WTe₂, nanosheet, +0.5% biaxial strain in its plane by DFT-r2SCAN => electron affinity 3.83 eV
PbPS₃, nanosheet, +4% biaxial strain in its plane by DFT-HSE06 => electron affinity 4.28 eV
GeSe, nanosheet by DFT-HSE06 (remark: doubtful) => electron affinity 3.05 eV
ordered Hf₀.₅Zr₀.₅S₂, nanosheet, +1.5% biaxial strain in its plane by DFT-PBE => electron affinity 5.17 eV
ordered ZrS₁.₅Se₀.₅, nanosheet, +0.8% biaxial strain in its plane by DFT-HSE06 => electron affinity 5.51 eV
In8Te4Se3S, sheet, +1.5% biaxial strain in its plane by DFT-PBEsol (remark: doubtful) => electron affinity 4.35 eV
WS2, sheet by DFT-r2SCAN => electron affinity 3.99 eV
ordered W₀.₅Mo₀.₅O₃, nanosheet, +1.5% biaxial strain in its plane by DFT-PBE (remark: doubtful) => electron affinity 6.61 eV